CaF2(111), top Ca atom (originally bonded to 7 F) carrying 1 OCH3 (the surface has 1 F fewer), 1.52 nm² cell by r²SCAN+rVV10 -> Bader atomic charge of Ca 1.69 e, net Bader charge of all ligands -0.81 e, Ca atom outward displacement 0.00 Å, shortest Ca–surface bond length 2.34 Å, number of remaining Ca–surface bonds 6